Within r2SCAN meta-GGA, Zn2AlO2N in Cmc21 is found to have a net magnetic moment μ of 0.00 μ_B/atom. Zr4Cr4Si7 in I4/mmm was studied in r2SCAN meta-GGA, where its net magnetic moment μ equals 0.00 μ_B/atom. Within r2SCAN meta-GGA, Ti2Fe3Pt3 in Pmmm is found to have a net magnetic moment μ of 0.72 μ_B/atom. La5Ti2O12 in C2/m was studied in r2SCAN meta-GGA (remark: the magnetic order is undecided), where its net magnetic moment μ equals 0.05 μ_B/atom.